Computed values

We ran B3LYP-D4/C-PCM on intermediate 2 of the aqueous In(OH)2(H2O)-PH2 + HF reaction (In-P bond breaking, cluster model of InP) (6 further explicit waters, etchant at 1 mol/L, a path on which the metal first binds the new group; at this point: with the bond whole and a new group other than water on the metal) and found that its In-P bond distance (bond to the leaving group) is 2.746 angstrom, its indium–fluorine distance in the new bond is 2.124 angstrom and its new bond–leaving group bond angle is 93 °.
We ran B3LYP-D4/C-PCM on the third transition state (TS3) in the mechanism by which HBr breaks the In–P bond of In(OH)2(H2O)-PH2 (a cluster representing InP) in water (3 further explicit waters, etchant at 1 mol/L, its parts already together, a path on which the metal first binds the new group; at this point: In-P breaks) and found that its In-P bond distance (bond to the leaving group) is 3.634 angstrom and its magnitude of the imaginary frequency ν‡ is 53 cm-1.
When the third transition state in the aqueous cleavage of the In-P bond of In(OH)2(H2O)-PH2 (a cluster model of InP) by acetic acid (3 further explicit waters, etchant at 1 mol/L, a path on which the metal first binds the new group; at this point: H transfer) is calculated with B3LYP-D4/C-PCM, the In-P bond distance (bond to the leaving group) is 2.578 angstrom and the magnitude of the imaginary frequency ν‡ is 1200 cm-1.